First-principles data

Crystal	Symmetry	System	Theory	Remark	Result
CuLa$_{3}$O$_{2}$S$_{3}$	Pnma, no. 62	$\mathrm{V_{La}}$, direct coordinates 0.37 0.25 0.1, Wyckoff symbol 4c	r2SCAN with HSE06 band edges	further charges may be stable	transition level ε(-3/-2) measured from the VBM 0.42 eV; transition level ε(-3/-2) measured down from the CBM 1.41 eV
Ge$_{2}$NiY$_{3}$Zn$_{3}$	P$\bar{6}$2m, no. 189	(10$\bar{1}$0) surface, outermost layer Y, subsurface Ge	DFT-r2SCAN	-	outward relaxation of surface Y atoms relative to the slab center -0.07 angstrom
ReOF4	C2/c	(20-1) surface, ending in F over OF	r2SCAN+rVV10	-	outward relaxation of surface F atoms relative to the slab center -0.76 angstrom
Ca$_{10}$F$_{2}$O$_{24}$P$_{3}$V$_{3}$	P$\bar{6}$, no. 174	(10$\bar{1}$1) surface, outermost layer O, subsurface a half layer of Ca, O, O and CaOP, from the bulk band edges	DFT-r2SCAN	-	ionization potential (IP) 6.58 eV
Ag$_{3}$PS$_{4}$	Pmn2$_{1}$, no. 31	neutral $\mathrm{V_{S}}$, 2a site (0, 0.81, 0.15), S-rich conditions	DFT-r2SCAN	-	defect formation enthalpy ΔH$_{f}$ 1.28 eV
orthorhombic As$_{2}$O$_{5}$	-	$\mathrm{As_{i}}$, equilibrated with the crystal's decomposition phases	r2SCAN with HSE06 band edges	-	E$_{f}$(q = +3, E$_{F}$ = E$_{VBM}$) -3.85 eV; E$_{f}$(q = +1, E$_{F}$ = E$_{VBM}$) 1.10 eV; E$_{f}$(q = 0, E$_{F}$ = E$_{VBM}$) 4.79 eV
CoGa$_{2}$Zr$_{6}$	P$\bar{6}$2m, no. 189	(10$\bar{1}$0) surface, outermost layer Zr, subsurface Ga	DFT-r2SCAN	-	isotropic part of the surface stress tensor (positive for tension) 1.4 N/m
AuSrZn$_{3}$	I4mm, no. 107	(101) surface, outermost layer Zn, subsurface Zn and Au	DFT-r2SCAN	-	electron work function 4.01 eV
Mn$_{x}$Co$_{1-x}$Pt$_{3}$ (x = 0.25)	Pm$\bar{3}$m, no. 221	random substitutional alloy	DFT-r2SCAN	-	average volume per atom 14.6 Å³/atom
AgO$_{5}$TeV	P2$_{1}$/c, no. 14	(011) surface, outermost layer AgO, subsurface Te and O, from the bulk band edges	DFT-r2SCAN	-	ionization potential (IP) 5.77 eV
monoclinic AgO	-	(10$\bar{1}$) surface, outermost layer O, subsurface 2 Ag, from the bulk band edges	DFT-HSE06	-	electron affinity χ 5.33 eV
huntite-type B$_{4}$Ga$_{3}$NdO$_{12}$	-	$\mathrm{O_{i}}$, at the chemical potential limit most favorable to the defect	r2SCAN with HSE06 band edges	further charges may be stable	formation energy for E$_{F}$ in the middle of the band gap 2.13 eV
Er2Fe2Si2C	C2/m	(20-1) surface, ending in ErSi over Fe	DFT-r2SCAN	-	E$_{surf}$ 1.41 J m-2
CoLaMg$_{4}$	Pmma, no. 51	(101) surface, outermost layer a half layer of Mg, subsurface La	DFT-r2SCAN	-	isotropic part of the surface stress tensor (positive for tension) 0.4 N/m
La11Y5O24	C2	(110) surface, ending in LaO2 over Y2O2, LaO2 and LaO3, from the bulk band edges	DFT-r2SCAN	-	ionization potential (IP) 4.84 eV
wurtzite CdS	P6$_{3}$mc, no. 186	neutral $\mathrm{V_{Cd}}$, under cadmium-rich conditions	r2SCAN+rVV10	-	change in net magnetic moment 0.0 μ_B